Q: What does rSCAN give for the Nb-W-Ga compound Nb3W3Ga2 (No. 155) (+1% biaxial strain in the (11-20) plane)?
A: The DOS within ~0.2 eV of E_F is 0.968 states/eV per atom.

Q: What does AM05 give for Li2Ni3As (lithium nickel arsenide) (No. 166)?
A: The DOS within ~0.2 eV of E_F is 0.530 states/eV per atom.

Q: What does rMS-RPBEl give for FeCoNi4Zn2C2 (No. 139)?
A: The DOS within ~0.2 eV of E_F is 0.524 states/eV per atom.

Q: What does PBEsol give for the Rh-Pt-Cu compound Rh6PtCu (No. 12) (on the lattice of Rh6NiCu)?
A: The DOS within ~0.2 eV of E_F is 1.152 states/eV per atom.

Task: estimate the vdW-DF3-opt2 result for TaGeSb (No. 129).
Answer: DOS within ~0.2 eV of E_F 0.313 states/eV per atom

Q: What does LDA give for YFe2GeP (No. 107) (+2.4% uniaxial strain along [110], other dimensions held)?
A: The DOS within ~0.2 eV of E_F is 0.550 states/eV per atom.

Q: What does PBEsol give for Sb2Au2Sn (No. 156)?
A: The DOS within ~0.2 eV of E_F is 0.481 states/eV per atom.

Q: What does HSE06 give for the Fe-Sn-Cd compound Fe3SnCd2 (No. 123)?
A: The DOS within ~0.2 eV of E_F is 0.338 states/eV per atom, the spin polarization near the Fermi level is -41.28 % and the maximum atom-resolved spin moment is 3.283 μ_B.

Q: What does LDA give for rock-salt CdO (-1.5% uniaxial strain along [001])?
A: The DOS within ~0.2 eV of E_F is 0.180 states/eV per atom, the mean Fermi velocity ⟨v_F⟩ is 2.277 10⁵ m/s, the elastic strain energy is 1.692 meV/atom and the uniaxial stress (tension positive) is -3.011 GPa.

Task: estimate the LAK result for the Co-Rh-Al compound Co4RhAl5 (No. 123) (remark: doubtful).
Answer: DOS within ~0.2 eV of E_F 0.391 states/eV per atom

Task: estimate the AM05 result for ScNi3Si2 (scandium nickel silicide) (No. 191).
Answer: DOS within ~0.2 eV of E_F 0.783 states/eV per atom

Task: estimate the HSE06 result for the Ta-Nb-Cr-Mo compound TaNb2Cr4Mo (No. 47).
Answer: DOS within ~0.2 eV of E_F 0.497 states/eV per atom, G_Hill 67.59 GPa, VRH-averaged elastic modulus E 184.6 GPa, Poisson's ratio (Voigt–Reuss–Hill average) 0.365, longitudinal sound speed in the polycrystalline material 5.712 km s⁻¹ and aggregate shear-wave velocity V_S 2.632 km s⁻¹

Task: estimate the AM05 result for the Li-Y-Cu compound LiY2Cu2 (No. 127) (remark: doubtful).
Answer: DOS within ~0.2 eV of E_F 0.869 states/eV per atom

Q: What does revTPSS give for the Cr-Ru compound CrRu2 (No. 12) (+2.4% biaxial strain in the (001) plane)?
A: The DOS within ~0.2 eV of E_F is 1.065 states/eV per atom.

Task: estimate the r2SCAN result for rock-salt YSe (No. 225) (+0.8% uniaxial strain along [001]).
Answer: DOS within ~0.2 eV of E_F 0.495 states/eV per atom, mean Fermi velocity ⟨v_F⟩ 8.473 10⁵ m/s, elastic strain energy 0.889 meV/atom and uniaxial stress (tension positive) 1.484 GPa

Task: estimate the PBEsol+SOC result for VCuIn2 (P4/mmm).
Answer: DOS within ~0.2 eV of E_F 0.582 states/eV per atom

Task: estimate the BEEF-vdW result for C15 EuRh2 (-1.2% biaxial strain in the (001) plane).
Answer: DOS within ~0.2 eV of E_F 2.635 states/eV per atom, spin polarization near the Fermi level 75.10 %, maximum atom-resolved spin moment 6.508 μ_B, elastic strain energy 2.936 meV/atom and ⟨σ_∥⟩ (tension positive) -1.983 GPa

Q: What does WC give for V4Mn (I4/m)?
A: The DOS within ~0.2 eV of E_F is 1.094 states/eV per atom.

Task: estimate the r2SCAN+rVV10 result for Rh3P2 (rhodium phosphide) (No. 115).
Answer: DOS within ~0.2 eV of E_F 0.451 states/eV per atom

Task: estimate the r2SCAN result for Cd3Sn2Se2Te3 (No. 12) (+1.5% biaxial strain in the (001) plane, other dimensions held).
Answer: DOS within ~0.2 eV of E_F 0.061 states/eV per atom, elastic strain energy 3.668 meV/atom and ⟨σ_∥⟩ (tension positive) 1.337 GPa

Task: estimate the LAK result for Ba2SrAlO (barium strontium aluminum oxide) (No. 123).
Answer: DOS within ~0.2 eV of E_F 0.644 states/eV per atom

Q: What does LDA give for the Sc-Pt-Cu-Ga compound Sc4PtCu2Ga (No. 166)?
A: The DOS within ~0.2 eV of E_F is 0.786 states/eV per atom.

Q: What does vdW-DF give for Ag5Si (silver silicide) (No. 38)?
A: The DOS within ~0.2 eV of E_F is 0.310 states/eV per atom.

Q: What does LDA give for CoSc2O (cobalt scandium oxide) (No. 166) (-3% uniaxial strain along [0001], other dimensions held)?
A: The DOS within ~0.2 eV of E_F is 0.659 states/eV per atom and the mean Fermi velocity ⟨v_F⟩ is 3.314 10⁵ m/s.

Q: What does PBEsol give for Fe2ZrGe2 (iron zirconium germanide) (No. 139) (on the lattice of Fe2ZrSi2)?
A: The DOS within ~0.2 eV of E_F is 0.791 states/eV per atom.

Task: estimate the r2SCAN result for hcp Al (-1.6% uniaxial strain along [0001]).
Answer: DOS within ~0.2 eV of E_F 0.389 states/eV per atom and mean Fermi velocity ⟨v_F⟩ 14.91 10⁵ m/s

Task: estimate the WC result for α′-Ag3In (No. 221).
Answer: DOS within ~0.2 eV of E_F 0.307 states/eV per atom and mean Fermi velocity ⟨v_F⟩ 11.99 10⁵ m/s

Task: estimate the r2SCAN+rVV10 result for the Pt-Au-Sn compound Pt4Au3Sn (No. 139) (on the lattice of Pt4Cu3Sn).
Answer: DOS within ~0.2 eV of E_F 0.295 states/eV per atom

Q: What does r2SCAN give for Ta3Co4Al (P4/mmm)?
A: The DOS within ~0.2 eV of E_F is 0.577 states/eV per atom.

Task: estimate the PBEsol result for La3B2C2N2 (No. 12) (-1% biaxial strain in the (100) plane).
Answer: DOS within ~0.2 eV of E_F 0.218 states/eV per atom, elastic strain energy 1.786 meV/atom and ⟨σ_∥⟩ (tension positive) -1.788 GPa

Q: What does MS-PBEl give for A15 V3Au (No. 223) (-1% uniaxial strain along [001])?
A: The DOS within ~0.2 eV of E_F is 1.571 states/eV per atom, the elastic strain energy is 1.330 meV/atom and the uniaxial stress (tension positive) is -2.809 GPa.

Task: estimate the WC result for the Zr-Ti-Ag compound Zr2TiAg3 (No. 123).
Answer: DOS within ~0.2 eV of E_F 0.982 states/eV per atom, spin polarization near the Fermi level 2.51 % and maximum atom-resolved spin moment 0.641 μ_B